| compound | symmetry | method | result |
|---|---|---|---|
| tetragonal copper tantalum niobium telluride Cu6TaNbTe8 | No. 115 | HSE | calculated E$_{gap}$ with SO coupling 1.50 eV |
| ordered GeSe$_{0.875}$S$_{0.125}$ | P$\bar{1}$ | HSE | calculated E$_{gap}$ with SO coupling 1.40 eV |
| SnTi$_7$Zn$_8$N$_{16}$ | P1 | r2SCANh | calculated E$_{gap}$ with SO coupling 3.58 eV; density ρ 5.15 g/cc; decomposition energy (negative if stable) 5 meV per atom |
| Al$_{15}$Cu$_{16}$SbSe$_{16}$S$_{16}$ | C2 | r2SCANh | calculated E$_{gap}$ with SO coupling 1.84 eV; density ρ 4.26 g/cc; decomposition energy (negative if stable) 32 meV per atom |
| Mg$_{56}$GeSi$_7$N$_{48}$ | F222 | HSE | calculated E$_{gap}$ with SO coupling 2.78 eV |
| BeMg$_3$Tl$_{24}$Cl$_{32}$ | Pm$\bar{3}$m | HSEsol | calculated E$_{gap}$ with SO coupling 3.04 eV; density ρ 5.20 g/cc; decomposition energy (negative if stable) 42 meV per atom |
| GaAu$_7$Sr$_{20}$O$_{32}$ | I$\bar{4}$2m | r2SCANh | calculated E$_{gap}$ with SO coupling 2.75 eV; density ρ 6.90 g/cc; decomposition energy (negative if stable) 21 meV per atom |
| Ti$_{15}$Sr$_4$Ba$_{12}$SiO$_{48}$ | Cm | r2SCANh | calculated E$_{gap}$ with SO coupling 3.14 eV; density ρ 5.80 g/cc; decomposition energy (negative if stable) 29 meV per atom |